DFT results

| compound | space group | theory | largest single-site spin moment (m_max) [μB] |
|---|---|---|---|
| WFePd₆ | P4/mmm | DFT-r2SCAN | 3.546 |